Task: estimate the PET-MAD-S 1.6 (machine-learned potential) result for orthorhombic SrLaAu3 (space group Cmcm).
Answer: VRH shear modulus G 19.69 GPa, polycrystalline Young's modulus (Hill) 52.92 GPa, VRH Poisson's ratio 0.344, polycrystalline longitudinal elastic wave velocity vl 2.859 km s⁻¹, vt (polycrystal) 1.394 km s⁻¹ and Debye temperature from elastic wave velocities 155.8 K

Task: estimate the PET-OMat-S (machine-learned potential) result for orthorhombic Ru4IrPtNi2Al8 (space group Fmm2).
Answer: VRH shear modulus G 101.9 GPa, polycrystalline Young's modulus (Hill) 259.0 GPa, highest Γ-point phonon frequency of the simulation cell 393.5 cm^-1, enthalpy of mixing ΔH_mix from the Pmm2 end members Ru2PtNiAl4 and Ru2IrNiAl4 3.114 meV atom⁻¹, VRH Poisson's ratio 0.271 and polycrystalline longitudinal elastic wave velocity vl 6.086 km s⁻¹

Task: estimate the MACE-MPA-0 (machine-learned potential) result for monoclinic Cs2In2As2O (space group C2/m).
Answer: VRH shear modulus G 14.74 GPa, polycrystalline Young's modulus (Hill) 36.73 GPa, VRH Poisson's ratio 0.246, polycrystalline longitudinal elastic wave velocity vl 2.923 km s⁻¹, vt (polycrystal) 1.696 km s⁻¹ and Debye temperature from elastic wave velocities 179.1 K

Task: estimate the PBEsol result for rhombohedral La3Au3AsP2H3 (space group R3).
Answer: VRH shear modulus G 51.29 GPa, polycrystalline Young's modulus (Hill) 129.9 GPa, highest Γ-point phonon frequency of the simulation cell 1202 cm^-1, enthalpy of mixing ΔH_mix from the P3m1 end members LaAuAsH and LaAuPH -1.874 meV atom⁻¹, VRH Poisson's ratio 0.267 and polycrystalline longitudinal elastic wave velocity vl 4.202 km s⁻¹

Q: What does PET-MAD-S 1.6 (machine-learned potential) give for Ca3IrSn3 (space group C2/m)?
A: The VRH shear modulus G is 24.88 GPa, the polycrystalline Young's modulus (Hill) is 63.84 GPa, the VRH Poisson's ratio is 0.283, the polycrystalline longitudinal elastic wave velocity vl is 3.730 km s⁻¹, the vt (polycrystal) is 2.052 km s⁻¹ and the Debye temperature from elastic wave velocities is 227.4 K.

Task: estimate the PET-OMat-S (machine-learned potential) result for monoclinic Fe2Bi3SbF16 (space group Cm).
Answer: VRH shear modulus G 22.23 GPa, polycrystalline Young's modulus (Hill) 57.13 GPa, highest Γ-point phonon frequency of the simulation cell 501.7 cm^-1, enthalpy of mixing ΔH_mix from the C2/m end members FeBi2F8 and FeSb2F8 7.142 meV atom⁻¹, VRH Poisson's ratio 0.285 and polycrystalline longitudinal elastic wave velocity vl 3.587 km s⁻¹

Task: estimate the SevenNet-l3i5 (machine-learned potential) result for trigonal V2W (space group P-3m1).
Answer: VRH shear modulus G 35.15 GPa, polycrystalline Young's modulus (Hill) 99.77 GPa, single-crystal elastic constant C11 245.4 GPa, single-crystal elastic constant C12 184.1 GPa, single-crystal elastic constant C13 170.8 GPa and single-crystal elastic constant C33 318.6 GPa

Q: What does EAM (force field) give for rhombohedral Co3PdNi (space group R3m)?
A: The VRH shear modulus G is 58.36 GPa, the polycrystalline Young's modulus (Hill) is 157.1 GPa, the single-crystal elastic constant C11 is 268.4 GPa, the single-crystal elastic constant C12 is 129.7 GPa, the single-crystal elastic constant C13 is 110.4 GPa and the single-crystal elastic constant C33 is 289.6 GPa.

Task: estimate the SevenNet-0 (machine-learned potential) result for V5CoPt4 (space group P4/mmm).
Answer: VRH shear modulus G 64.07 GPa, polycrystalline Young's modulus (Hill) 177.4 GPa, single-crystal elastic constant C11 303.7 GPa, single-crystal elastic constant C12 221.8 GPa, single-crystal elastic constant C13 226.4 GPa and single-crystal elastic constant C33 353.5 GPa

Q: What does PET-OMat-S (machine-learned potential) give for tetragonal Ag2Fe2Rh8AlGa3 (space group I4/mmm)?
A: The VRH shear modulus G is 63.44 GPa, the polycrystalline Young's modulus (Hill) is 170.3 GPa, the highest Γ-point phonon frequency of the simulation cell is 315.6 cm^-1, the enthalpy of mixing ΔH_mix from the P4/mmm end members AgFeRh4Al2 and AgFeRh4Ga2 is -5.737 meV atom⁻¹, the VRH Poisson's ratio is 0.342 and the polycrystalline longitudinal elastic wave velocity vl is 5.125 km s⁻¹.

Task: estimate the PET-OMat-S (machine-learned potential) result for tetragonal Sr2MgAu (space group P4/mmm).
Answer: VRH shear modulus G 11.16 GPa, polycrystalline Young's modulus (Hill) 29.24 GPa, single-crystal elastic constant C11 42.50 GPa, single-crystal elastic constant C12 19.51 GPa, single-crystal elastic constant C13 21.89 GPa and single-crystal elastic constant C33 26.65 GPa

Q: What does SevenNet-l3i5 (machine-learned potential) give for monoclinic Cs2K2SnGeF12 (space group C2)?
A: The VRH shear modulus G is 6.86 GPa, the polycrystalline Young's modulus (Hill) is 18.03 GPa, the highest Γ-point phonon frequency of the simulation cell is 559.3 cm^-1, the enthalpy of mixing ΔH_mix from the P312 end members CsKSnF6 and CsKGeF6 is 0.916 meV atom⁻¹, the VRH Poisson's ratio is 0.314 and the polycrystalline longitudinal elastic wave velocity vl is 2.880 km s⁻¹.

Task: estimate the PET-OMat-S (machine-learned potential) result for tetragonal HfNbSn (space group I4/mmm).
Answer: VRH shear modulus G 32.64 GPa, polycrystalline Young's modulus (Hill) 90.00 GPa, single-crystal elastic constant C11 137.9 GPa, single-crystal elastic constant C12 128.0 GPa, single-crystal elastic constant C13 85.58 GPa and single-crystal elastic constant C33 247.8 GPa

Q: What does SevenNet-l3i5 (machine-learned potential) give for triclinic Rh2Pd13 (space group P-1)?
A: The VRH shear modulus G is 56.55 GPa, the polycrystalline Young's modulus (Hill) is 153.1 GPa, the VRH Poisson's ratio is 0.354, the polycrystalline longitudinal elastic wave velocity vl is 4.655 km s⁻¹, the vt (polycrystal) is 2.216 km s⁻¹ and the Debye temperature from elastic wave velocities is 299.1 K.

Q: What does PET-MAD-S 1.6 (machine-learned potential) give for monoclinic Cd8S4SeTe3 (space group Cm)?
A: The VRH shear modulus G is 14.35 GPa, the polycrystalline Young's modulus (Hill) is 39.15 GPa and the VRH Poisson's ratio is 0.364.

Q: What does r2SCAN give for Cs3BAs2 (space group C2/c)?
A: The VRH shear modulus G is 6.38 GPa, the polycrystalline Young's modulus (Hill) is 16.70 GPa, the VRH Poisson's ratio is 0.309, the polycrystalline longitudinal elastic wave velocity vl is 2.438 km s⁻¹, the vt (polycrystal) is 1.282 km s⁻¹ and the Debye temperature from elastic wave velocities is 124.9 K.

Q: What does PBEsol give for tetragonal MgCdHg2Se4 (space group I-42m)?
A: The VRH shear modulus G is 14.49 GPa, the polycrystalline Young's modulus (Hill) is 39.66 GPa, the single-crystal elastic constant C11 is 61.59 GPa, the single-crystal elastic constant C12 is 45.45 GPa and the single-crystal elastic constant C13 is 44.50 GPa.

Task: estimate the r2SCAN result for hexagonal CaNiPd3Ga6 (space group P-6m2) (remark: doubtful).
Answer: VRH shear modulus G 30.29 GPa, polycrystalline Young's modulus (Hill) 83.48 GPa, VRH Poisson's ratio 0.378, polycrystalline longitudinal elastic wave velocity vl 4.462 km s⁻¹, vt (polycrystal) 1.977 km s⁻¹ and Debye temperature from elastic wave velocities 262.1 K

Task: estimate the PET-OMat-S (machine-learned potential) result for monoclinic Pd3Ni7 (space group C2/m).
Answer: VRH shear modulus G 74.98 GPa, polycrystalline Young's modulus (Hill) 198.7 GPa, VRH Poisson's ratio 0.325, polycrystalline longitudinal elastic wave velocity vl 5.403 km s⁻¹, vt (polycrystal) 2.752 km s⁻¹ and Debye temperature from elastic wave velocities 398.3 K

Task: estimate the MACE-MPA-0 (machine-learned potential) result for InGaAl4N2P4 (space group Cm).
Answer: VRH shear modulus G 44.66 GPa, polycrystalline Young's modulus (Hill) 116.6 GPa, highest Γ-point phonon frequency of the simulation cell 602.5 cm^-1, enthalpy of mixing ΔH_mix from the Imm2 end members InAl2NP2 and GaAl2NP2 -1.496 meV atom⁻¹, VRH Poisson's ratio 0.306 and empirically estimated Vickers hardness 6.743 GPa

Task: estimate the PET-MAD-S 1.6 (machine-learned potential) result for monoclinic Cd4ZnHgSe5Te (space group Cm).
Answer: VRH shear modulus G 15.52 GPa, polycrystalline Young's modulus (Hill) 41.93 GPa, highest Γ-point phonon frequency of the simulation cell 201.4 cm^-1, enthalpy of mixing ΔH_mix from the Cm end members Cd4Zn2Se5Te and Cd4Hg2Se5Te 4.219 meV atom⁻¹, VRH Poisson's ratio 0.350 and polycrystalline longitudinal elastic wave velocity vl 3.371 km s⁻¹

Task: estimate the PBEsol result for monoclinic In2Ga2BAs5 (space group Cm).
Answer: VRH shear modulus G 39.00 GPa, polycrystalline Young's modulus (Hill) 98.44 GPa, VRH Poisson's ratio 0.262, empirically estimated Vickers hardness 5.889 GPa, polycrystalline longitudinal elastic wave velocity vl 4.661 km s⁻¹ and vt (polycrystal) 2.647 km s⁻¹

Q: What does MACE-MPA-0 (machine-learned potential) give for monoclinic Fe4RuCo4Ni (space group Pm)?
A: The VRH shear modulus G is 65.34 GPa, the polycrystalline Young's modulus (Hill) is 175.8 GPa, the highest Γ-point phonon frequency of the simulation cell is 252.9 cm^-1, the VRH Poisson's ratio is 0.345, the polycrystalline longitudinal elastic wave velocity vl is 5.646 km s⁻¹ and the vt (polycrystal) is 2.744 km s⁻¹.

Q: What does PBEsol give for orthorhombic K2LiGaP2 (space group Ibam)?
A: The VRH shear modulus G is 19.78 GPa, the polycrystalline Young's modulus (Hill) is 48.48 GPa, the highest Γ-point phonon frequency of the simulation cell is 374.3 cm^-1, the VRH Poisson's ratio is 0.225, the polycrystalline longitudinal elastic wave velocity vl is 4.590 km s⁻¹ and the vt (polycrystal) is 2.733 km s⁻¹.

Task: estimate the MACE-MPA-0 (machine-learned potential) result for tetragonal CsAuO (space group I4/mmm).
Answer: VRH shear modulus G 8.39 GPa, polycrystalline Young's modulus (Hill) 22.43 GPa, single-crystal elastic constant C11 33.69 GPa, single-crystal elastic constant C12 14.61 GPa, single-crystal elastic constant C13 16.54 GPa and single-crystal elastic constant C33 46.08 GPa

Q: What does PBEsol give for tetragonal NaHg2GaO4 (space group I-42m)?
A: The VRH shear modulus G is 14.75 GPa, the polycrystalline Young's modulus (Hill) is 41.66 GPa, the single-crystal elastic constant C11 is 110.5 GPa, the single-crystal elastic constant C12 is 76.11 GPa, the single-crystal elastic constant C13 is 77.29 GPa and the single-crystal elastic constant C33 is 74.34 GPa.

Task: estimate the LDA result for tetragonal Rb2OsO4 (space group I-42m).
Answer: VRH shear modulus G 2.11 GPa, polycrystalline Young's modulus (Hill) 6.11 GPa, single-crystal elastic constant C11 34.63 GPa, single-crystal elastic constant C12 16.33 GPa, single-crystal elastic constant C13 13.36 GPa and single-crystal elastic constant C33 20.67 GPa

Task: estimate the r2SCAN result for tetragonal KInTe2 (space group I4/mcm).
Answer: VRH shear modulus G 11.79 GPa, polycrystalline Young's modulus (Hill) 29.25 GPa, single-crystal elastic constant C11 30.51 GPa, single-crystal elastic constant C12 12.00 GPa, single-crystal elastic constant C13 7.71 GPa and single-crystal elastic constant C33 56.88 GPa

Task: estimate the SevenNet-l3i5 (machine-learned potential) result for monoclinic FeCo6Ga3 (space group P2_1/m).
Answer: VRH shear modulus G 57.01 GPa, polycrystalline Young's modulus (Hill) 155.1 GPa, VRH Poisson's ratio 0.360, polycrystalline longitudinal elastic wave velocity vl 5.474 km s⁻¹, vt (polycrystal) 2.558 km s⁻¹ and Debye temperature from elastic wave velocities 376.7 K

Q: What does HSE06 give for Ba2LaTaO6 (space group C2/m)?
A: The VRH shear modulus G is 47.91 GPa, the polycrystalline Young's modulus (Hill) is 128.3 GPa, the VRH Poisson's ratio is 0.339, the polycrystalline longitudinal elastic wave velocity vl is 5.248 km s⁻¹, the vt (polycrystal) is 2.591 km s⁻¹ and the Debye temperature from elastic wave velocities is 343.2 K.

Task: estimate the MEAM (force field) result for tetragonal TiNi8 (space group I4/mmm).
Answer: VRH shear modulus G 72.66 GPa, polycrystalline Young's modulus (Hill) 191.7 GPa, single-crystal elastic constant C11 286.2 GPa, single-crystal elastic constant C12 90.31 GPa, single-crystal elastic constant C13 151.4 GPa and single-crystal elastic constant C33 232.2 GPa

Task: estimate the PET-MAD-S 1.6 (machine-learned potential) result for triclinic Tl4SSe (space group P-1).
Answer: VRH shear modulus G 9.33 GPa, polycrystalline Young's modulus (Hill) 23.88 GPa, VRH Poisson's ratio 0.280, polycrystalline longitudinal elastic wave velocity vl 1.949 km s⁻¹, vt (polycrystal) 1.077 km s⁻¹ and Debye temperature from elastic wave velocities 112.6 K